First-principles data

Crystal  Symmetry  Case  Functional  Remark  Surface energy per unit area [J/m^2]
Ru₃GaAl₂(010) slab  Cmmm  12.6 Å film  r2SCAN+SOC  -  2.5
Au₄Ag₅In(100) slab  C2/m  14.5 Å film  SG4  doubtful: it includes the strain energy of another functional's geometry  1.2
FeNb2O6  C2/m  (010) surface, 3.7 Å film  DFT (r2SCAN)  -  0.8
Nb₂CrRu(110) slab  P4/mmm  6.6 Å film  WC  doubtful: it includes the strain energy of another functional's geometry  3.0
LaRhPF(100) slab  P4/nmm  9.7 Å film  r2SCAN+SOC  doubtful: it includes the strain energy of another functional's geometry  1.2
LaPdSi(112̄0) slab  P6₃/mmc  4.2 Å film  DFT (r2SCAN)  -  1.3
HfPTe(010) slab  Immm  11.1 Å film  DFT (r2SCAN)  -  0.4
Mo₃N₂(101̄1) slab  R3̄c  4.2 Å film  DFT-PBEsol  -  2.3